Calculated properties

formula  symmetry  method  remark  top optical phonon [cm⁻¹]
Ti4ZnC2S  P-6m2  SevenNet-0 (machine-learned potential)  without LO-TO splitting  509